[r²SCAN molecular dynamics] InP (indium phosphide) in F-43m, #216, PKA on the P sublattice, 144-atom simulation box at 0 K, individual trajectory at recoil energy 15.7 eV, 4 bonded In neighbours, impulse along [-0.08 -1 -0.75] at 33° to the direction towards one of them, P atom 4.1 Å forward along the recoil axis and 0.7 Å off it: kinetic energy of the struck atom (at 436.54 fs) = 0.44 eV, kinetic energy of the struck atom (at 650.5 fs) = 0.67 eV, kinetic energy of the struck atom (at 976.59 fs) = 0.11 eV